Q: What does r2SCAN+rVV10 give for the reaction Ru(tmm)(CO)3 → Ru(CO)3* + tmm* (Ru(tmm)(CO)3 = tricarbonyl(trimethylenemethane)ruthenium) on clean (110) surface of copper (1.08 nm² supercell) (remark: crowded by its periodic images)?
A: The smallest of the 4 scissile ruthenium–carbon bond distances at the transition state is 2.92 Å, the longest ruthenium–carbon distance in the transition state among the 4 such bonds broken in the reaction is 4.60 Å, the lower limit of the transition-state imaginary frequency is 93 cm⁻¹ and the ΔE<sub>ZPE</sub> of the transition state with respect to the isolated reactants is -0.14 eV.